Within r2SCAN+rVV10, the reaction SiH4(g) → SiH3* + H* (dissociative adsorption; SiH3 goes to the P atom and H to the In atom) at the two atoms of one dimer (bare In and bare P) on clean InP(001)-(2×4) in the mixed-dimer model (cell cross-section 2.77 nm² parallel to the surface) is found to have a zero-point correction to the activation barrier (from the adsorbed state) of -0.04 eV, a zero-point correction to the transition-state energy (relative to the separated reactants) of 0.00 eV, a zero-point correction to the adsorption energy before reaction of 0.04 eV and a zero-point correction to the reaction energy (from the separated reactants to the product) of 0.00 eV.